α-cristobalite SiO$_{2}$(101) surface with 4.9 single silanols/nm², etch step (*O)SiF3 + HF(g) + H2O(g) → *OH + H2O(g) + SiF4(g) (HF breaking the last Si-O back bond, with H2O as the proton's relay), in-plane cell area of 1.63 nm² by r2SCAN+rVV10 (remark: the saddle covers only a later part of the step; the saddle covers only part of the step; charges from the smooth valence density) → Bader charge of the reacting Si atom at the transition state 3.29 e, Bader charge of the reacting F atom at the transition state -0.84 e